Relaxed structures from a DFT study of NH2NH adsorbed on Ru(0001) precovered with 2.0 tmm per nm²

They can include metastable forms and reference structures, such as a clean host or a free molecule. Learned potentials proposed many of the starting structures, and made any amorphous part.

A slab (C8H15N2Ru64), relaxed in rev-vdW-DF2 with the first 32 atoms held:
89
Lattice="10.8425 0 0 -5.4212 9.3898 0 0 0 22.5" pbc="T T F"
Ru 0 1.565 6
Ru 2.711 1.565 6
Ru 5.421 1.565 6
Ru 8.132 1.565 6
Ru -1.355 3.912 6
Ru 1.355 3.912 6
Ru 4.066 3.912 6
Ru 6.777 3.912 6
Ru -2.711 6.26 6
Ru 0 6.26 6
Ru 2.711 6.26 6
Ru 5.421 6.26 6
Ru -4.066 8.607 6
Ru -1.355 8.607 6
Ru 1.355 8.607 6
Ru 4.066 8.607 6
Ru 1.355 0.783 8.138
Ru 4.066 0.783 8.138
Ru 6.777 0.783 8.138
Ru 9.487 0.783 8.138
Ru 0 3.13 8.138
Ru 2.711 3.13 8.138
Ru 5.421 3.13 8.138
Ru 8.132 3.13 8.138
Ru -1.355 5.477 8.138
Ru 1.355 5.477 8.138
Ru 4.066 5.477 8.138
Ru 6.777 5.477 8.138
Ru -2.711 7.825 8.138
Ru 0 7.825 8.138
Ru 2.711 7.825 8.138
Ru 5.421 7.825 8.138
Ru -1.351 3.906 10.248
Ru 0.011 1.557 10.265
Ru 2.717 1.56 10.28
Ru 5.427 1.556 10.262
Ru 8.132 1.565 10.28
Ru 1.365 3.904 10.265
Ru 4.069 3.91 10.271
Ru 6.781 3.904 10.268
Ru 2.719 6.248 10.261
Ru -2.708 6.256 10.269
Ru 0.009 6.26 10.278
Ru 5.424 6.256 10.256
Ru -4.065 8.602 10.267
Ru -1.346 8.606 10.261
Ru 1.351 8.61 10.261
Ru 4.077 8.598 10.263
Ru 9.497 0.75 12.299
Ru 1.353 0.79 12.317
Ru 2.681 3.127 12.318
Ru 5.429 3.13 12.303
Ru -1.343 5.488 12.34
Ru 1.38 5.473 12.307
Ru -2.719 7.834 12.3
Ru 2.704 7.813 12.289
Ru 4.049 0.798 12.367
Ru 6.8 0.79 12.367
Ru -0.009 3.103 12.38
Ru 8.181 3.132 12.358
Ru 4.047 5.459 12.379
Ru 6.775 5.485 12.371
Ru 0.005 7.809 12.367
Ru 5.41 7.839 12.378
N -1.329 3.34 14.011
N -1.258 4.739 14.39
C 5.413 0.032 14.518
C 6.682 0.737 14.528
C 4.168 0.774 14.532
C 6.605 5.652 14.529
C 5.308 6.317 14.53
C 5.258 7.765 14.548
C -0.032 7.968 14.527
C 4.094 5.529 14.551
H -1.294 2.725 14.834
H 3.301 0.236 14.934
H 7.528 0.166 14.934
H 4.237 1.8 14.917
H 6.643 1.763 14.915
H 4.201 4.511 14.946
H -0.369 4.94 14.867
H 3.206 6.039 14.942
H -3.442 6.302 14.925
H -0.963 7.535 14.918
H 0.864 7.493 14.949
H 4.315 8.197 14.904
H 6.6 4.65 14.98
H -2.055 5.004 14.984
H -4.707 8.265 14.975

A slab (C8H15N2Ru64), relaxed in rev-vdW-DF2 with the first 32 atoms held:
89
Lattice="10.8425 0 0 -5.4212 9.3898 0 0 0 22.5" pbc="T T F"
Ru 0 1.565 6
Ru 2.711 1.565 6
Ru 5.421 1.565 6
Ru 8.132 1.565 6
Ru -1.355 3.912 6
Ru 1.355 3.912 6
Ru 4.066 3.912 6
Ru 6.777 3.912 6
Ru -2.711 6.26 6
Ru 0 6.26 6
Ru 2.711 6.26 6
Ru 5.421 6.26 6
Ru -4.066 8.607 6
Ru -1.355 8.607 6
Ru 1.355 8.607 6
Ru 4.066 8.607 6
Ru 1.355 0.783 8.138
Ru 4.066 0.783 8.138
Ru 6.777 0.783 8.138
Ru 9.487 0.783 8.138
Ru 0 3.13 8.138
Ru 2.711 3.13 8.138
Ru 5.421 3.13 8.138
Ru 8.132 3.13 8.138
Ru -1.355 5.477 8.138
Ru 1.355 5.477 8.138
Ru 4.066 5.477 8.138
Ru 6.777 5.477 8.138
Ru -2.711 7.825 8.138
Ru 0 7.825 8.138
Ru 2.711 7.825 8.138
Ru 5.421 7.825 8.138
Ru 2.715 1.556 10.247
Ru 0.008 1.557 10.277
Ru 5.422 1.557 10.279
Ru 8.139 1.551 10.266
Ru -1.348 3.911 10.263
Ru 1.353 3.919 10.265
Ru 4.081 3.919 10.265
Ru 6.78 3.911 10.263
Ru -2.708 6.254 10.253
Ru 0.004 6.253 10.265
Ru 2.716 6.259 10.275
Ru 5.429 6.253 10.268
Ru -4.061 8.607 10.266
Ru -1.349 8.606 10.266
Ru 1.365 8.606 10.263
Ru 4.066 8.608 10.263
Ru 0.003 3.144 12.308
Ru 5.43 3.142 12.309
Ru 8.135 3.115 12.295
Ru 2.717 3.18 12.345
Ru 1.357 5.472 12.313
Ru 4.068 5.478 12.314
Ru 0.004 7.816 12.303
Ru 5.423 7.815 12.305
Ru 1.403 0.79 12.367
Ru 4.021 0.786 12.366
Ru 6.749 0.787 12.366
Ru 9.521 0.789 12.369
Ru -1.337 5.446 12.372
Ru 6.762 5.446 12.374
Ru -2.71 7.792 12.366
Ru 2.714 7.798 12.373
N 2.715 1.063 14.023
N 2.718 2.462 14.389
C 6.87 0.721 14.53
C 9.386 0.726 14.53
C -1.446 5.353 14.543
C 6.875 5.354 14.545
C -2.706 6.066 14.525
C -2.704 7.522 14.518
C 2.709 7.937 14.534
C 2.708 9.388 14.519
H 6.013 0.16 14.923
H 10.244 0.169 14.927
H 2.719 0.458 14.852
H 6.925 1.741 14.933
H 9.326 1.746 14.933
H 1.872 2.719 14.916
H 3.566 2.713 14.917
H -1.495 4.319 14.907
H 6.924 4.32 14.909
H 1.798 7.472 14.93
H 3.621 7.473 14.932
H -3.62 7.965 14.935
H -1.784 7.96 14.931
H -0.596 5.904 14.961
H 6.027 5.907 14.964
